Computed values

* TiPdSi2 in P2_1/m, #11, (010) surface plane, 5.3-Å-thick slab: DFT (LDA) WF 4.53 eV
* SrHfBiSb5 in P4/mmm, #123: PET-OMat-S (machine-learned potential) (remark: doubtful: the cell and its end members may not have kept one structure) energy relative to the composition-weighted average of SrHfBi6 and SrHfSb6 in their P4/mmm forms 0.186 meV atom⁻¹
* CrFeCoSi in F-43m, #216, (110) surface plane, 8.0-Å-thick slab: PET-OMat-S (machine-learned potential) surface energy per unit area 2.09 J m-2
* Nb5CN4 in I4/m, neutral Nb vacancy (next to 2 C and 4 N), 30-atom cell, from the pure elements: DFT-r2SCAN (remark: doubtful: it includes the strain energy of another functional's geometry) formation energy E_f 0.44 eV
* Hf2N2ClBr in R3m, #160, nanosheet, layer count 3: PBE+D3(BJ) (remark: doubtful) ionization potential 5.74 eV
* diantimony triselenide, nanosheet: PBE0@PBE electron affinity (EA) 4.53 eV
* Mg2STe in Cm, #8, (010) surface plane, 4.3-Å-thick slab: DFT-HSE06 calculated bandgap 3.84 eV
* Cd6SSe5 in P3m1, #156, neutral S_{Se} (site 4 of 5), simulation box of 36 atoms: HSE06@PBE calculated widest band gap in the vicinity of the Fermi level 1.355 eV, calculated ε(lowest unoccupied) − ε(highest occupied) 1.355 eV
* beta-gallium sesquioxide, (001) surface plane, 22.6-Å-thick slab: DFT (LDA) (remark: doubtful: it includes the strain energy of another functional's geometry) surface energy per unit area 1.50 J m-2
* pentascandium octachloride in C2/m, #12, nanosheet, 1 ML: r2SCAN+rVV10 calculated bandgap 0.00 eV
* CrB-type ZrNi, (110) surface plane, 9.4-Å-thick slab: PW91 DOS near EF (about ±0.2 eV) 0.818 states/eV per atom
* HfZrSi2O8 in I-4m2, #119, neutral V_{Si} (site 2 of 2), simulation box of 36 atoms: DFT-PBE calculated widest band gap in the vicinity of the Fermi level 3.713 eV, calculated ε(lowest unoccupied) − ε(highest occupied) 0.000 eV